formula  space group  system  method  result
Hf3MoN  Pm-3m  -  r²SCAN  DOS near E<sub>F</sub> (about ±0.2 eV) 0.490 states/eV per atom
Si4GeSn3  Cm  -1% uniaxial strain along [100]  PBEsol  DOS near E<sub>F</sub> (about ±0.2 eV) 0.040 states/eV per atom; E<sub>strained</sub> − E<sub>unstrained</sub> 0.833 meV per atom; σ<sub>uniaxial</sub> (tensile > 0) -1.048 GPa
As<sub>2</sub>CdHf  R-3m, No. 166  on the lattice of MgHfAs2  BEEF-vdW  DOS near E<sub>F</sub> (about ±0.2 eV) 0.255 states/eV per atom; mean Fermi speed 5.409 10⁵ m/s
GaGeNi  P4/nmm, No. 129  -  HSE06  DOS near E<sub>F</sub> (about ±0.2 eV) 0.262 states/eV per atom
Au<sub>2</sub>NbV  P4/mmm, No. 123  -  HSE03  DOS near E<sub>F</sub> (about ±0.2 eV) 0.727 states/eV per atom; mean Fermi speed 4.308 10⁵ m/s
Al<sub>4</sub>NiSn  P4/mmm, No. 123  -  LAK  DOS near E<sub>F</sub> (about ±0.2 eV) 0.308 states/eV per atom
HfSeTe  P3m1, No. 156  +3.6% uniaxial strain along [11-20], other dimensions held  HSE06+D3(BJ)  DOS near E<sub>F</sub> (about ±0.2 eV) 0.129 states/eV per atom; E<sub>strained</sub> − E<sub>unstrained</sub> 9.961 meV per atom; σ<sub>uniaxial</sub> (tensile > 0) 3.498 GPa
IrMgPtTi  F-43m, No. 216  -  BLYP  DOS near E<sub>F</sub> (about ±0.2 eV) 0.689 states/eV per atom; mean Fermi speed 4.158 10⁵ m/s
CuHfSc<sub>2</sub>  P4/mmm, No. 123  -  PBEsol  DOS near E<sub>F</sub> (about ±0.2 eV) 1.018 states/eV per atom; mean Fermi speed 2.798 10⁵ m/s; Hill-averaged shear modulus G<sub>H</sub> 43.90 GPa; Hill-averaged Young's modulus 112.7 GPa; elastic stiffness coefficient c<sub>11</sub> 152.9 GPa; elastic stiffness coefficient c<sub>12</sub> 44.59 GPa
AuLa<sub>2</sub>Rh  Amm2, No. 38  -  vdW-DF-C09  DOS near E<sub>F</sub> (about ±0.2 eV) 0.643 states/eV per atom; mean Fermi speed 4.585 10⁵ m/s
Pt<sub>5</sub>Sr  P6/mmm, No. 191  -  HSE06  DOS near E<sub>F</sub> (about ±0.2 eV) 0.469 states/eV per atom
BIn<sub>3</sub>N<sub>2</sub>P<sub>2</sub>  P-4m2, No. 115  +1.5% biaxial strain in the (001) plane, other dimensions held  r²SCAN+SOC  DOS near E<sub>F</sub> (about ±0.2 eV) 0.090 states/eV per atom; E<sub>strained</sub> − E<sub>unstrained</sub> 5.667 meV per atom; mean in-plane stress (negative in compression) 3.509 GPa